At the rSCAN level, Ti<sub>2</sub>Ba<sub>3</sub>O<sub>7</sub> [No. 44] ((010)-plane biaxial strain: -2%) shows an electron effective mass of 0.66 m₀.
According to mTASK, Y<sub>4</sub>C<sub>3</sub> [No. 220] has an electron effective mass of 0.26 m₀.
At the HISS level, C<sub>18</sub>H<sub>10</sub>Cl<sub>2</sub>O<sub>2</sub>S<sub>2</sub> [No. 2] (uniaxially strained by -3.6% along [100], zero transverse strain) (remark: doubtful) shows an electron effective mass of 5.37 m₀.
According to PBEsol, pyrite-type GeN<sub>2</sub> (uniaxially strained by -3% along [111], zero transverse strain) (remark: doubtful) has an electron effective mass of 0.53 m₀.
According to v2-sregTM, Hg<sub>3</sub>SnS<sub>4</sub> [No. 215] ((001)-plane biaxial strain: +1%) has an electron effective mass of 0.31 m₀.
According to EV93, C<sub>18</sub>H<sub>8</sub>B<sub>2</sub>N<sub>4</sub>O<sub>4</sub> [No. 2] (remark: doubtful) has an electron effective mass of 2.86 m₀.
At the PBEsol level, Hf<sub>2</sub>Cu<sub>4</sub>Se<sub>5</sub>S [No. 6] (remark: doubtful: the gap is so narrow that the bands may be inverted) shows an electron effective mass of 0.72 m₀.
At the HSE06 level, C<sub>5</sub>FeSe<sub>5</sub> [No. 15] shows an electron effective mass of 2.80 m₀.
According to revTPSS, rock-salt SrO [Fm-3m] has an electron effective mass of 0.50 m₀. Measurements on SrO (Fm-3m) find an electron mass of 0.77 m_e (polaron, Hall mobility).
According to HSE06+D3, C<sub>7</sub>H<sub>5</sub>As [No. 7] has an electron effective mass of 2.02 m₀.
At the PBEsol level, SnSc<sub>2</sub>MgO<sub>6</sub> [No. 187] shows an electron effective mass of 0.62 m₀.
At the LDA level, Ge2In2S5 [P-3m1] shows an electron effective mass of 0.29 m₀.
According to HSE12s+SOC, CH<sub>4</sub>N<sub>2</sub>Se [No. 18] has an electron effective mass of 1.18 m₀.
According to r2SCAN, Cd<sub>2</sub>SeS [No. 26] has an electron effective mass of 0.12 m₀.
At the HSE06 level, Ag<sub>2</sub>RbCsSSe [No. 38] shows an electron effective mass of 0.46 m₀.
At the HLE17 level, ScZrTaO6 [P-31c] (remark: doubtful) shows an electron effective mass of 1.67 m₀.
At the r2SCAN level, KAlSeTe [P21] shows an electron effective mass of 0.30 m₀.
According to HSE06, C<sub>4</sub>H<sub>7</sub>BrINTe<sub>2</sub> [No. 9] (under uniaxial strain of +1% in the [001] direction) (remark: doubtful) has an electron effective mass of 4.37 m₀.
According to r2SCAN+D4, C<sub>3</sub>H<sub>3</sub>N<sub>7</sub>S<sub>3</sub> [No. 2] (remark: doubtful) has an electron effective mass of 1.40 m₀.
At the HSE06 level, Mg2SnSe4 [Fd-3m] shows an electron effective mass of 0.06 m₀.
According to HSE06+D3, C<sub>20</sub>H<sub>17</sub>ClN<sub>2</sub>O<sub>4</sub> [No. 1] (at 2 gigapascals) (remark: doubtful) has an electron effective mass of 4.67 m₀.
At the vdW-DF-cx level, Zn<sub>4</sub>HgSeTe<sub>4</sub> [No. 8] shows an electron effective mass of 0.06 m₀.
At the LDA level, AsOI [No. 2] shows an electron effective mass of 0.44 m₀.
According to r2SCAN+D3(BJ), SeO<sub>2</sub>Cl<sub>2</sub> [No. 43] (at 2 gigapascals) has an electron effective mass of 0.67 m₀.